compound, case, functional, remark, result
mono-F-terminated Si(100)-(2×1) (one F bonded to each dimer atom), "etch step (*Ge)SiF3 + HF(g) → *GeH + SiF4(g) (HF breaking the last Si-Ge back bond; once the site has reacted with 2 F2; Ge in place of two of the site's Si neighbours), lateral cell area of 1.18 nm²", r2SCAN+rVV10, not checked against measurements, reactant adsorption energy before reaction (negative means binding) -0.35 eV
Si0.5Ge0.5(100)-(2×1) with its dimer atoms each bearing one Cl, "etch step (*Ge)(*GeCl)(*Si)SiCl + HCl(g) → (*Ge)(*Si)SiCl2 + *GeHCl (HCl breaking the Si-Ge dimer bond), lateral cell area of 1.22 nm²", rev-vdW-DF2//r2SCAN+rVV10, not checked against measurements; one random arrangement of the alloy, reactant adsorption energy before reaction (negative means binding) -0.15 eV; ΔE from the separated reactants to the product -0.05 eV